amorphous SiO2 with 4.1 OH per 100 Å² of surface, reaction [C2H2N3]* + Mo(CO)6 → [C2H2N3]Mo(CO)5* + CO at a full inhibitor layer of 1,2,4-triazole (bound by triazole + OH* → C2H2N3* + H2O; 3.4 per nm²), less one molecule per cell,, 1.45 nm² supercell, gas pressure 10 Pa
functional: transition-state theory on optB88-vdW//r²SCAN+rVV10
remark: not checked against measurements; from a constrained structure, not a true saddle; one patch of a glass that a learned potential made; the slab has a lower form; with estimated vibrations
log10 of the net rate per site in s⁻¹, ignoring competing reactions (150 °C): -7.9
log10 of the net rate per site in s⁻¹, ignoring competing reactions (250 °C): -6.4
log10 of the net rate per site in s⁻¹, ignoring competing reactions (350 °C): -5.5